With LDA, we obtain for a 2D slab of GaInSe2 [Cm] (2 monolayers) (remark: doubtful) an ionization potential of 5.4 eV. Calculations on a (110) film of BN (about 8 Å thick, with Al for the outermost B) with LAK yield an ionization potential of 2.9 eV. With GGA-PBEsol, we obtain for the (11-20) surface of Ga2AlPAs2 [P3m1] (10.0 Å film) an ionization potential of 5.2 eV. Calculations on a Bi2O2Se(101) slab [I4/mmm] (7.5 Å thick film) with GGA-PBE yield an ionization potential of 4.7 eV. Experimentally, Bi2O2Se (I4/mmm) has an ionisation energy of 5.1 eV (n-type, valence band level). Calculations on an AlGa2P2As(010) slab [Cm] (5.9 Å thick film) with GGA-PBEsol yield an ionization potential of 5.4 eV. Calculations on an InSb-I(110) slab (6.9 Å thick film) with r²SCAN yield an ionization potential of 4.8 eV. As measured, it has an ionisation energy of 4.77 eV (single crystal, (110) face, photoelectric threshold). Calculations on a 2D slab of BiSnSbTe4 [R3m] (layer count 1) with rVV10 yield an ionization potential of 5.2 eV. Calculations on the (110) surface of BeZnO2 [I-42d] (4.5 Å film) with HSE06@PBE yield an ionization potential of 7.7 eV. Calculations on the (110) surface of zinc-blende MgSe [F-43m] (10.5 Å film) with rSCAN yield an ionization potential of 6.4 eV. Calculations on a sheet of GeSb2Te4 [R3m] (1 layer) with LDA (remark: doubtful) yield an ionization potential of 4.8 eV. Calculations on a (001) slab of stishovite (SiO2) (6.7 Å thick film) with GGA-PBE yield an ionization potential of 6.9 eV. Experimentally, SiO2 (amorphous) has an ionisation energy of 9.4 eV. With GGA-PBEsol, we obtain for a rhombohedral Al4C3(11-20) slab [R-3m] (6.7 Å thick film) an ionization potential of 4.8 eV. With LDA, we obtain for a 2D slab of Ga2TeSe (remark: doubtful) an ionization potential of 5.6 eV. Calculations on a sheet of HfTeS with r²SCAN yield an ionization potential of 5.5 eV. With GGA-PBE, we obtain for a GaAl2PAs2(100) slab [Imm2] (9.9 Å thick film) an ionization potential of 5.3 eV. Calculations on a 2D slab of 3R-ZrCl2 (layer count 1) with HSE06@PBE yield an ionization potential of 4.1 eV. Calculations on a 2D slab of Pb3SnO4 [I4mm] (3 monolayers) with LDA (remark: doubtful) yield an ionization potential of 3.2 eV. With GGA-PBEsol, we obtain for a sheet of Bi4Sb2Te2S7 an ionization potential of 6.0 eV. Calculations on a Cd2SSe(11-20) slab [R-3m] (7.9 Å thick film) with PBE+D4 yield an ionization potential of 5.2 eV. With HSE06@PBE, we obtain for the (110) surface of tetragonal GeS2 [I-42d] (9.8 Å film) an ionization potential of 7.4 eV. With revPBE+D3(BJ), we obtain for a Ga3InP2As2(010) slab [Cm] (6.0 Å thick film) an ionization potential of 5.0 eV. With GGA-PBEsol, we obtain for the (11-20) surface of BaHfN2 [R3m] (5.5 Å film) an ionization potential of 2.8 eV. Calculations on I substituting for S (next to 1 Pt and 2 Zr) in a sheet of ZrPtS2Se2 (25% I) with r²SCAN (remark: doubtful) yield an ionization potential of 5.4 eV. With r²SCAN, we obtain for a β-Ga2O3(100) slab (6.0 Å thick film) an ionization potential of 7.4 eV.